DFT results

evGW0@r2SCAN gives orthorhombic Bi2SiO5 (space group Cmc21, orthorhombic) a computed widest gap near the Fermi level of 4.185 eV and a computed gap between filled and empty levels of 4.185 eV.

r²SCAN predicts that a bismuth substitutional on antimony (site 3 of 4) in triclinic CaSb2S4 (space group P1, triclinic) (substituted fraction x = 1/8) has a computed widest gap near the Fermi level of 1.498 eV and a computed gap between filled and empty levels of 1.498 eV.

PBE0 predicts that the neutral phosphorus vacancy (next to 1 Al and 3 In) in rhombohedral InGaAl2P4 (space group R3m, rhombohedral) (supercell of 32 atoms) (remark: doubtful) has a computed widest gap near the Fermi level of 0.832 eV, a net spin moment of the cell of 0.496 μB and a largest spin moment on one atom of 0.065 μB.

r²SCAN predicts that a rubidium substitutional on cesium in rhombohedral CsK2Au3Sb2 (space group R-3m, rhombohedral) (substituted fraction x = 1/4) has a computed widest gap near the Fermi level of 1.212 eV and a computed gap between filled and empty levels of 1.212 eV.

MS1 predicts that tetragonal Zn2OSe (space group I-42d, tetragonal) has a computed widest gap near the Fermi level of 0.993 eV and a computed gap between filled and empty levels of 0.993 eV.

HSE06 predicts that a lead substitutional on aluminum (next to 3 C) in rhombohedral Al6C3N2 (space group R-3m, rhombohedral) (substituted fraction x = 1/18) (remark: doubtful) has a computed widest gap near the Fermi level of 0.848 eV, a net spin moment of the cell of 0.500 μB and a largest spin moment on one atom of 0.010 μB.

HISS predicts that a sulfur substitutional on oxygen (5-fold site) in orthorhombic Sr2ZrO4 (space group Pbam, orthorhombic) (substituted fraction x = 1/16) has a computed widest gap near the Fermi level of 5.084 eV and a computed gap between filled and empty levels of 5.084 eV.

r2SCAN+D3(BJ)-ATM gives monoclinic Zn4HfSnO8 (space group P2/m, monoclinic) a computed widest gap near the Fermi level of 2.288 eV and a computed gap between filled and empty levels of 2.288 eV.

HSE06 predicts that Br substituting for Li in LiLa2FeO6 (space group R-3) (1 in 4) (remark: not the ground state; doubtful) has a computed widest gap near the Fermi level of 1.694 eV.

HSE06 gives Na3GaI4 (space group I4/mmm) a computed widest gap near the Fermi level of 2.768 eV and a computed gap between filled and empty levels of 2.768 eV.

LDA gives the neutral sulfur vacancy (next to 2 Mo and 1 W) in a sheet of WMoS2Te2 (supercell of 36 atoms) a computed widest gap near the Fermi level of 0.599 eV and a computed gap between filled and empty levels of 0.599 eV.

In experiments on undoped Cu2ZnGeS4 (orthorhombic, Pmn21), the band gap is 2.1 eV. TM gives V substituting for Cu in wurtzite-stannite Cu2ZnGeS4 (space group Pmn21) (1 in 8) a computed widest gap near the Fermi level of 0.260 eV and a computed gap between filled and empty levels of 0.000 eV.

AM05 gives a gallium substitutional on aluminum in orthorhombic MgAlNO (space group Pca21, orthorhombic) (dopant: Ga, 12.5%) a computed widest gap near the Fermi level of 2.910 eV and a computed gap between filled and empty levels of 2.910 eV.

PBEsol predicts that monoclinic UI2O8 (space group P21/c, monoclinic) has a computed widest gap near the Fermi level of 2.181 eV and a computed gap between filled and empty levels of 2.181 eV.

PBEsol gives tetragonal NaBTiO4 (space group I-4, tetragonal) a computed widest gap near the Fermi level of 4.089 eV and a computed gap between filled and empty levels of 4.089 eV.

r2SCAN0 predicts that monoclinic AgVO3 (space group C2/c, monoclinic) (remark: doubtful: this method may have relaxed the cell to another structure than the given one) has a computed widest gap near the Fermi level of 4.481 eV and a computed gap between filled and empty levels of 4.481 eV.